Computed values

At the transition-state theory on optB88-vdW//r2SCAN+rVV10 (no better than guessing on published processes) level, the initial uptake of Mo(CO)6 after the inhibitor pyridine (100 Pa; a layer with a one-molecule gap in each cell wherever it stays) on pristine Mo(110) compared with an amorphous Si3N4 surface carrying 4.3 NH2 and 4.3 NH groups per nm² (gas-phase precursor at a pressure of 10 Pa) (remark: r2SCAN+rVV10 missed its lab check on sticking probabilities; first steps on ideal surfaces, not a film's selectivity; one patch of a glass that a learned potential made; the slab has a lower form; this approach missed its lab check on selectivity; uptake on Mo(110) is rough) shows a decadic logarithm of the uptake rate ratio r(Mo(110))/r(Si3N4) at 150 °C of 7.3, a decadic logarithm of the uptake rate ratio r(Mo(110))/r(Si3N4) at 250 °C of 5.6 and a decadic logarithm of the uptake rate ratio r(Mo(110))/r(Si3N4) at 350 °C of 4.2.